First-principles data

| compound | case | functional | remark | result |
|---|---|---|---|---|
| bcc Mo Σ3 (111)[1-10] symmetric tilt grain boundary containing Ti solute | most open Mo substitutional site, solute coverage 1/0.69 nm⁻² | r2SCAN | this method missed its lab check | impurity segregation energy with respect to the substitutional position in bulk Mo (negative = attractive) 0.19 eV |
| Pd at the coincidence interface of Mo(001) with TiN(001) | one solute atom per 0.79 nm², matched at 8:9 surface cells, rotated by 45°, TiN strained by -0.7% and -0.7% | PBEsol | not checked against measurements; an idealized interface, with no sites tried inside the TiN | minimum segregation energy over all sites, relative to a substitutional site in bulk Mo (negative if bound) -2.52 eV |